We ran r2SCAN meta-GGA on Zn₄HgSeTe₄ in No. 1 (biaxially strained by +0.8% in the (001) plane) and found that its mh* (harmonic average over directions) is 0.195 mₑ, its elastic strain energy is 0.826 meV per atom and its average in-plane normal stress (+ tensile, − compressive) is 0.618 GPa.
When Hf₄Zr₂CoBi₂ in No. 38 is calculated with MACE-MPA-0 (machine-learned potential), the average volume per atom is 21.7 A^3/atom.
We ran r2SCAN meta-GGA on Hf₃Co₆B₃Si₂Ge in No. 42 (biaxially strained by -0.75% in the (001) plane) and found that its maximum first-shell Hf–neighbour separation r_max is 3.079 Å and its relative change in the (001) interplanar spacing is 0.650 %.
We ran SevenNet-l3i5 (machine-learned potential) on Sr4Ga2C in I41/amd and found that its bulk modulus is 33 GPa.
We ran rev-vdW-DF2 on BiZnPTe in No. 166 (biaxially strained by -1% in the (0001) plane) and found that its average volume per atom is 25.8 A^3/atom.
When Na₂H₄InO₄F in No. 129 is calculated with r2SCAN meta-GGA, the me* is 0.54 mₑ.
When SrPtAl2 in P21/m (on the lattice of SrFeAl2) is calculated with optB88-vdW, the calculated bandgap energy is 0.00 eV.
When HfTi₄S₁₀ in No. 164 (biaxially strained by -1.5% in the (0001) plane) is calculated with rev-vdW-DF2, the average volume per atom is 19.1 A^3/atom.
When CaGeTe2 in P4/mmm is calculated with HSE06 hybrid DFT, the calculated smallest valence-to-conduction band gap at the same k-point is 1.085 eV.
We ran DFT (PBEsol) on CoPt2Cu2 in P-3m1 (+2.4% uniaxial strain along [0001]) and found that its electronic density of states near the Fermi level (within about 0.2 eV) is 0.801 states/eV per atom, its spin polarisation in the vicinity of the Fermi level is -54.72 %, its largest atomic spin magnetic moment is 1.855 μ_B, its orbital magnetic moment of the most magnetic element is 0.102 μ_B, its elastic strain energy is 6.136 meV per atom and its σ (uniaxial, tension positive) is 6.373 GPa.
We ran PBEsol+D3 on Sr₂Ca₂MgCdP₄ in No. 8 and found that its calculated bandgap energy is 1.09 eV.
When In₂Si₂O₇ in No. 11 (+1.5% [100] uniaxial strain) is calculated with MS0, the calculated smallest valence-to-conduction band gap at the same k-point is 3.160 eV.
When W₂IrRh₃Al₂ in No. 65 is calculated with PET-OMAD-S (machine-learned potential), the bulk modulus is 246 GPa.
When CdCoO₂ in No. 123 is calculated with r2SCAN+SOC, the net spin moment is 0.75 μB/atom.
When TiNb₅Si₃ in No. 146 is calculated with HSE06 hybrid DFT, the electronic density of states near the Fermi level (within about 0.2 eV) is 0.365 states/eV per atom.
We ran PET-OMat-S (machine-learned potential) on Hf₄NbCrN₆ in No. 38 and found that its ΔHf is -1.40 eV per atom.
When VAu7 in I4/mmm (on the lattice of VPd7) is calculated with OFR2, the calculated bandgap energy is 0.00 eV.
We ran DFT (PBEsol) on NpF₃ in No. 176 and found that its average volume per atom is 15.5 A^3/atom.
When Co₆Fe₃Al₂In in No. 71 (-2.25% [100] uniaxial strain, lateral dimensions fixed) is calculated with DFT (PBEsol), the electronic density of states near the Fermi level (within about 0.4 eV) is 0.509 states/eV per atom, the spin polarisation in the vicinity of the Fermi level is -14.45 %, the largest atomic spin magnetic moment is 2.766 μ_B, the elastic strain energy is 7.038 meV per atom and the σ (uniaxial, tension positive) is -8.712 GPa.
We ran DFT (PBEsol) on MoFeIr₂ in No. 47 (in the unit cell of CrFeIr₂) and found that its net spin moment is 0.51 μB/atom.
When Cu₄NiSn in No. 5 (in the unit cell of Cu₄AuSn) is calculated with HSE06 hybrid DFT, the electronic density of states near the Fermi level (within about 0.2 eV) is 0.256 states/eV per atom.
We ran PET-MAD-S 1.6 (machine-learned potential) on Nb3Zn2 in I4/mmm and found that its average volume per atom is 16.8 A^3/atom.
We ran r2SCAN meta-GGA on CoPt₂Ni₈ in No. 12 and found that its calculated bandgap energy is 0.00 eV.
We ran HSE06 hybrid DFT on CaSnO2 in Pmmn and found that its strong-absorption onset (α = 10 μm⁻¹) is 1.326 eV, its optical reflectivity at a wavelength of 589 nm is 8.855 %, its refractive index at 589 nm is 1.156, its imaginary part of the refractive index at 589 nm is 0.652, its refractive index at 193 nm is 2.125 and its imaginary part of the refractive index at 193 nm is 0.924.